DFT results

[RPA on RPBE's orbitals, for r2SCAN's lowest face] SrCoAl4 (Pmma): RPA surface energy = 1.07 J m-2